Calculated properties

Calculations on SiH3N(CH3)2 on the Si-terminated (110) surface of Mo3Si precovered with 5.9 I/nm² (1.35 nm² cell) with RPBE//rev-vdW-DF2 (remark: the same calculation in rev-vdW-DF2 missed its lab check on clean surfaces; it binds differently on the clean surface) yield an adsorption energy penalty vs. the clean surface (positive = weaker binding) of 1.26 eV.
With PBEsol ΔSCF on HSE06 geometries, we obtain for a C atom (bonded to 1 H at 1.09 Å and 3 Si at 1.86 to 1.87 Å; bonded to the added H; 0.7 Å into the 4H-SiC from the interface) at a Si vacancy with added 2 H (charge 0; 2.1 Å into the 4H-SiC from the interface) in a stack of SiO2 on 4H-SiC(11-20) (remark: atoms' shifts narrowly missed their lab check; one small model of the interface) a C 1s binding energy shift with respect to the average in the interior of defect-free 4H-SiC of 0.05 eV, an initial-state part of ΔE_B(C 1s) w.r.t. the mean E_B of interior sites in 4H-SiC with the defect absent of -0.36 eV and a final-state contribution to the C 1s core-level shift relative to the mean line inside defect-free 4H-SiC of 0.41 eV.
Calculations on a Cl atom (bonded to Hf, and to Ga of the surface) of intact adsorbed HfCl4 on clean β-Ga2O3(010) slab (coverage 0.73 per nm²) with r2SCAN+rVV10 (remark: the surface is metastable, as it has a lower form; at best metastable, as a reacted form is lower; a bond of the surface opens) yield a d_Cl-Hf of 2.68 Å, a distance from adsorbate Cl to the bonded surface Ga atom of 2.27 Å and a z − z(top heavy atom of the adsorbate-free surface) of 2.1 Å.
With LAK on r2SCAN geometries, we obtain for cubic BN (F-43m) with Be on 3.12% of the B sites (2.7×10²¹ cm⁻³) (periodic array of neutral dopants, at the undoped r2SCAN lattice, no spin-orbit coupling) (remark: not checked against measurements) a distance of E_F below the VB edge of 0.293 eV and an E_C − E_F of 5.787 eV.